Calculations on MgCoAl₄O₈ (F4̄3m, #216) with HSE06 yield a calculated band gap of 5.11 eV.

Calculations on TiNb4Mo (F-43m) with TPSS yield a calculated band gap of 0.00 eV.

With HSE06, we obtain for AgHg2GaTe4 (I-42m) a calculated band gap of 0.55 eV.

In experiments on BiSbSe2Te (phase not stated), the band gap is 0.3 eV (single crystal, approximate, bulk gap of topological insulator). Calculations on BiSbSe2Te (R-3m) with r²SCAN+D3(BJ) yield a calculated band gap of 0.71 eV.

Calculations on Ti₃Co₂Cu₂Al (Pmm2, #25) with SCAN+rVV10 yield a calculated band gap of 0.00 eV.

With r²SCAN+rVV10, we obtain for Ta4RhFe3 (P4/mmm) a calculated band gap of 0.00 eV.

With HSE06, we obtain for MgHgGe₂P₄ (I4̄, #82) (-2.4% uniaxial deformation along [001]) a calculated band gap of 1.83 eV.

Calculations on RaAs₂O₆ (P3̄1m, #162) (+1.6% uniaxial deformation along [11̄00]) with HSE06 yield a calculated band gap of 5.06 eV.

With HSE06, we obtain for BSiPN₄ (R3, #146) a calculated band gap of 5.67 eV.

Calculations on Nb3MoAl2C2 (P3m1) with HSE12s yield a calculated band gap of 0.00 eV.

With SCAN+rVV10, we obtain for Si3TeO8 (C2) a calculated band gap of 4.21 eV.

With HSE06, we obtain for HgInPS (R3m, #160) a calculated band gap of 0.91 eV.

Calculations on MgInSnSb (P4mm, #99) (+0.75% uniaxial deformation along [001]) with HSE06 yield a calculated band gap of 0.00 eV.

Calculations on YNiAu₄ (F4̄3m, #216) with HSE06 yield a calculated band gap of 0.00 eV.

With HSE06, we obtain for Ce₂S₂Te (I4/mmm, #139) (remark: doubtful) a calculated band gap of 1.17 eV.

With HSE06, we obtain for Zn2GeAs3 (Cm) a calculated band gap of 0.00 eV.